Computed values

hydroxylated α-cristobalite SiO2(101) with 4.9 single silanols per nm², reaction O-CrO2Cl* + H2O → O-CrO2(OH)* + HCl (co-reactant's ligand exchange; following O-H* + CrO2Cl2 → O-CrO2Cl* + HCl; the grafted Cr is bonded to one O of the surface), lateral cell area of 1.63 nm² by rev-vdW-DF2//r²SCAN+rVV10 (remark: not checked against measurements) → reactant adsorption energy (negative if bound) -0.63 eV, overall reaction energy, from separated reactants to separated products 0.23 eV, best-site reaction energy including product desorption, from separated reactants to separated products (best of the sites found) 0.10 eV, reaction energy excluding product desorption (separated reactants to adsorbed products) -0.11 eV, desorption energy of the gaseous product 0.34 eV
Cl/Si(111), reaction PH3(g) + Cl* → PH2* + HCl(g) (exchange with a surface group; the two bonds swap partners) at a surface Si atom, lateral cell size 1.15 nm² by RPBE//r²SCAN+rVV10 (remark: not checked against measurements) → E_ads before reaction (negative = bound) 0.07 eV, energy of the separated products relative to the separated reactants 0.60 eV